SnPSe in Pnna / B1WC / calculated energy band gap: 2.03 eV
Sc2O3 in P63mc, at 12 GPa / HSE06+BSE / ground-state direct-exciton binding energy: 0.488 eV / E_X (lowest bright state): 2.774 eV / reflectance at 589 nm: 16.38 % / n at 589 nm: 2.360 [experiment: Sc2O3 (Ia-3) at ambient pressure: refractive index = 1.91]
Ni2PtAl3 in P3m1 / WC / density of electronic states g(E) within roughly 0.2 eV on either side of the Fermi level: 0.498 states/eV per atom
BaPbTiNbO6 in I4/mmm, at 4.5 GPa / AM05 / density of electronic states g(E) within roughly 0.4 eV on either side of the Fermi level: 0.224 states/eV per atom
trigonal Al3GaN2P2 in P3m1, #156, biaxially strained by -0.75% in the (11-20) plane / r²SCAN / strain along the (11-20) plane normal: 0.582 %
orthorhombic AuPd2V in Cmcm, #63 / HISS (remark: not the ground state) / density of electronic states g(E) within roughly 0.2 eV on either side of the Fermi level: 0.273 states/eV per atom / degree of spin polarisation around E_F: 19.94 % / maximum spin magnetic moment on a single atom: 2.542 Bohr magnetons
SrCd2F6 in C2/m / SevenNet-0 (machine-learned potential) (remark: without LO-TO splitting) / highest-frequency Γ mode without LO–TO splitting: 398 cm^-1
COSe in R3m, on the lattice of COS / DD-PBE0 / calculated energy band gap: 6.75 eV
monoclinic Si2PN3 in P2_1, #4, in the Ge2PN3 lattice / PBEsol / hole effective mass (harmonic mean over directions): 0.704 m₀ / optical transition energy (median): 5.091 eV
monoclinic PtZrS4 in P2/m, #10, +1% [001] uniaxial strain, lateral dimensions fixed / r2SCAN+D3(BJ) / ΔE vs. the undeformed cell: 0.646 meV/atom / uniaxial tensile stress (negative in compression): 0.997 GPa
rhombohedral Al2In3As2Sb3 in R3m, #160 / PET-OMAD-S (machine-learned potential) / shear modulus (VRH average): 23.16 GPa / polycrystalline Young's modulus (Hill): 59.70 GPa / ν (Hill average): 0.289 / empirically estimated Vickers hardness: 3.497 GPa / longitudinal sound speed in the polycrystalline material: 3.906 km/s / shear sound speed (polycrystalline): 2.129 km/s
rhombohedral Al4CoRh2Ru in R-3m, #166 / r²SCAN / formation energy: -0.94 eV atom⁻¹